First-principles data

Compound  Space group  Case  Method  Remark  Result
orthorhombic FeCo$_{3}$Pt$_{2}$Ni$_{6}$  Immm  -  r2SCAN  -  formation energy per atom -0.1 eV per atom
orthorhombic ZnCd$_{5}$SnO$_{8}$  Immm  -  r2SCAN  -  harmonic mean of the directional hole effective masses 0.792 mₑ
cubic UV$_{2}$  Fd$\bar{3}$m  neutral uranium vacancy, supercell of 24 atoms  PBEsol+SOC  doubtful: the average over energy may be far from the value at the Fermi level itself, and can even change the other way  average DOS within approximately ±0.4 eV of the Fermi level 1.948 states/eV per atom
tetragonal ordered Hg$_{0.75}$Zn$_{0.25}$Se  I$\bar{4}$2m  (100) face, slab thickness = 6.0 Å  PBEsol  -  calculated band-gap energy 1.2 eV
AgTaN2  I-42d  -  vdW-DF3-opt1  -  mean atomic volume 15 Å3/atom
orthorhombic Ni$_{6}$Co$_{4}$CuAl  Imm2  -  PBEsol  -  formation energy per atom -0.1 eV per atom
orthorhombic MnVFe$_{16}$Pd$_{6}$  Fmmm  -  PBEsol  doubtful  average distance between V and its 14 nearest neighbours 2.744 Å
tetragonal Ta$_{2}$CuPtPd$_{12}$  I4/mmm  -  r2SCAN  -  average DOS within approximately ±0.4 eV of the Fermi level 0.629 states/eV per atom